Simulation summary

We ran PBE0 on Al on Hf's site next to Sr on Hf's site in HfO2 in Pca21 (remark: the host may rearrange around Al_Hf–Sr_Hf(0)) and found that its E<sub>b</sub> (positive if bound) for (Al<sub>Hf</sub>–Sr<sub>Hf</sub>)<sup>0</sup> from Al<sub>Hf</sub><sup>0</sup> + Sr<sub>Hf</sub><sup>0</sup> is 1.26 eV.